Q: What does GAM give for Pb4ZnS4Te (space group Imm2, No. 44)?
A: The E_f is -0.30 eV per atom.

Q: What does optB88-vdW give for Ti2Sn (space group P63/mmc, No. 194)?
A: The E_f is -0.33 eV per atom.

Q: What does HSE06 hybrid DFT give for Cd6Zn2Se5Te3 (space group P3m1, No. 156)?
A: The E_f is -0.69 eV per atom.

Q: What does SevenNet-0 (machine-learned potential) give for Si2Al3 (space group R-3m, No. 166)?
A: The E_f is 0.18 eV per atom.

Task: estimate the TPSS result for CdPbF6 (space group R-3, No. 148).
Answer: E_f -1.86 eV per atom

Q: What does revTPSS give for Ga4PBiSb2 (space group Pmm2, No. 25) (remark: doubtful: it includes the strain energy of another functional's geometry)?
A: The E_f is -0.08 eV per atom.

Task: estimate the DFT (PBEsol) result for WO3 (space group P-421m).
Answer: E_f -2.21 eV per atom
Measurements on WO3 (P21/c) find a formation enthalpy of -194 kcal/mol (298 K).

Task: estimate the HSE06 hybrid DFT result for Mo2GeSn (space group R-3m, No. 166).
Answer: E_f 0.86 eV per atom